Within vdW-DF2, an In2 Mg1 Sr2(100) slab [P4/mbm, no. 127] (slab thickness = 15.8 Å) (remark: doubtful: it includes the strain energy of another functional's geometry) is found to have a specific surface energy of 0.51 J/m^2.
A Ta-on-Nb substitution (Ta_{Nb}) (site 2 of 3) in Ir4 Nb5 Zn1 [P4/mmm, no. 123] (1 in every 20 substituted) was studied in PBEsol, where its ΔE_sub equals -0.09 eV.